DFT results

LC-ωPBE-D3(BJ)/SMD//B3LYP-D4 with no outer waters and a literature proton hydration energy predicts that the reaction [Pt(C3H4N2)(H2O)3]²⁺ ⇌ [Pt(C3H4N2)(OH)(H2O)2]⁺ + H⁺ in aqueous solution (ligand, in any protonation state: imidazole) (remark: the same calculation in ωB97M-V/SMD missed its lab check; the method's mean absolute error on like measurements is 4.1 log units) has a pKa at 25 °C of 1.0.